Calculated properties

1. AlAg [P-6m2, No. 187], (11-20)-oriented surface, 7.4 Å film: PBE+D3(BJ) (remark: doubtful: it includes the strain energy of another functional's geometry) surface energy 1.28 J/m²
2. Pt [Fm-3m], (110) surface, 12.6 Å film: MACE-MPA-0 (machine-learned potential) surface energy 2.07 J/m² [measured: Pt (Fm-3m): mean surface energy 2.28 J/m² (at the melting point)]
3. rock-salt SrS [Fm-3m], (110) surface, 12.7 Å film: SCAN (remark: doubtful: it includes the strain energy of another functional's geometry) surface energy 0.94 J/m²
4. hcp Ni, (0001)-oriented surface, 16.3 Å film: PBE surface energy 1.83 J/m² [measured: Ni (Fm-3m): mean surface energy 2.28 J/m² (solid-vapor surface)]
5. SnFe3 [P6_3/mmc, No. 194], (0001)-oriented surface, 8.5 Å film: LDA (remark: doubtful: it includes the strain energy of another functional's geometry) surface energy 1.87 J/m²
6. Ca2PtZn [Amm2], (010) surface, 8.5 Å film: PET-OMat-S (machine-learned potential) surface energy 0.62 J/m²
7. Nb2AsP [Imm2], (010) surface, 3.4 Å film: PBEsol surface energy 2.14 J/m²
8. BiPd [P63/mmc], (11-20) surface, 10.7 Å film: PW91 (remark: doubtful: it includes the strain energy of another functional's geometry) surface energy 0.68 J/m²
9. Ga2NAs [R3m, No. 160], (11-20)-oriented surface, 5.5 Å film: PBE surface energy 0.39 J/m²
10. MoWTa [I4mm, No. 107], (110)-oriented surface, 9.0 Å film: PBE (remark: doubtful: it includes the strain energy of another functional's geometry) surface energy 3.10 J/m²
11. Hg5S4Se [I-4m2, No. 119], (100)-oriented surface, 8.4 Å film: WC (remark: doubtful: it includes the strain energy of another functional's geometry) surface energy 0.28 J/m²
12. Fe2Si [I4/mmm], (001) surface, 8.8 Å film: WC (remark: doubtful: it includes the strain energy of another functional's geometry) surface energy 3.04 J/m²